| Formula | System | Method | Remark | Result |
|---|---|---|---|---|
| bare TiN(100) | reaction Mo(CO)6 → Mo(CO)5* + CO* at a full inhibitor layer of butylphosphonic acid (bound by BuPO3H2 → PC4H10O3* + ½ H2; 5.6 per nm²), less one molecule per cell,, 1.78 nm² cell, gas at 10 Pa | transition-state theory on r²SCAN+rVV10 | not checked against measurements; a surface atom is drawn up, over an unknown barrier; from a constrained structure, not a true saddle; its electronic state is in doubt; the final products' energy is unknown; with estimated vibrations | log10(net TOF / s⁻¹) at 150 °C, without competing reactions -62.6; log10(net TOF / s⁻¹) at 250 °C, without competing reactions -51.0; log10(net TOF / s⁻¹) at 350 °C, without competing reactions -43.1 |
| clean Cu(111) surface | reaction Mo(C6H6)2 → Mo(C6H6)* + C6H6*, 0.88 nm² cell, gas at 10 Pa | transition-state theory on optB88-vdW//r²SCAN+rVV10 | r2SCAN+rVV10 missed its lab check on sticking probabilities; a by-product's leaving isn't counted; a lower path may exist; a structure isn't fully relaxed; crowded by its periodic images; the product can fall back, so it assumes a further step that takes 1 s; with estimated vibrations | log10(net TOF / s⁻¹) at 150 °C, without competing reactions -8.2; log10(net TOF / s⁻¹) at 250 °C, without competing reactions -6.3; log10(net TOF / s⁻¹) at 350 °C, without competing reactions -5.1; log10(net TOF / s⁻¹) at 450 °C, without competing reactions -4.3 |
| amorphous SiO2 with 4.1 OH per nm², carrying the product of O-H* + MoCp2H2 → O-MoH(C5H5)2* + H2 | reaction MoH(C5H5)2* + H2 → MoH2(C5H5)2* + H* (with that H on an atom that held the fragment, and then MoC10H12 leaves to the gas), 1.45 nm² cell, gas at 10 Pa | transition-state theory on HSE06-D3(BJ)//r²SCAN+rVV10 | not checked against measurements; an approximate top, which may be no true saddle; an upper limit; one patch of a glass that a learned potential made; the precursor's own reaction is doubtful; the slab has a lower form | log10(net TOF / s⁻¹) at 150 °C, without competing reactions -10.0; log10(net TOF / s⁻¹) at 250 °C, without competing reactions -7.4; log10(net TOF / s⁻¹) at 350 °C, without competing reactions -5.7; log10(net TOF / s⁻¹) at 450 °C, without competing reactions -4.4 |
| amorphous HfO2 surface bearing 6.7 OH groups per nm² | reaction O-H* + GaMe3 → O-GaMe2* + CH4 (GaMe3 = trimethylgallium) at a full inhibitor layer of aniline (bound by aniline + OH* → C6H6N* + H2O; 4.2 per nm²), less one molecule per cell,, 1.19 nm² cell, gas at 10 Pa | transition-state theory on optB88-vdW//r²SCAN+rVV10 | not checked against measurements; one patch of a glass that a learned potential made; with estimated vibrations | log10(net TOF / s⁻¹) at 150 °C, without competing reactions -1.0; log10(net TOF / s⁻¹) at 250 °C, without competing reactions -1.4; log10(net TOF / s⁻¹) at 350 °C, without competing reactions -1.7 |
| O-precovered Ru(0001) (θ = 0.25 ML, hcp hollows, 2×2 structure) | reaction [C4H9S]* + Ru(EtCp)2 → EtCp* + [C4H9S]Ru(EtCp) (Ru(EtCp)2 = bis(ethylcyclopentadienyl)ruthenium) at a full inhibitor layer of butanethiol (bound by BuSH → C4H9S* + ½ H2; 5.7 per nm²), less one molecule per cell,, 1.76 nm² cell, gas at 10 Pa | transition-state theory on r²SCAN+rVV10 | not checked against measurements; an inhibitor lifts off the surface, over an unknown barrier; from a constrained structure, not a true saddle; the final products' energy is unknown; the reference layer relaxed to a lower form; with estimated vibrations | log10(net TOF / s⁻¹) at 150 °C, without competing reactions -53.3; log10(net TOF / s⁻¹) at 250 °C, without competing reactions -43.2; log10(net TOF / s⁻¹) at 350 °C, without competing reactions -36.3 |
| bare W(110) | reaction C11H26NSi* + H2O → C11H27NSi + OH* at a full inhibitor layer of (dimethylamino)dimethyl(octyl)silane (bound by SiMe2(nOct)(NMe2) → SiC11H26N* + CH3*; 1.3 per nm²), 1.48 nm² cell, gas at 10 Pa | transition-state theory on optB88-vdW//r²SCAN+rVV10 | r2SCAN+rVV10 missed its lab check on layers' densities and losses; crowded by its periodic images; its electronic state is in doubt; the adsorbed product is no minimum; the loss may only thin the layer; the products lie above the transition state; with estimated vibrations | log10(net TOF / s⁻¹) at 150 °C, without competing reactions -20.2; log10(net TOF / s⁻¹) at 250 °C, without competing reactions -12.2; log10(net TOF / s⁻¹) at 350 °C, without competing reactions -6.9; log10(net TOF / s⁻¹) at 450 °C, without competing reactions -3.0 |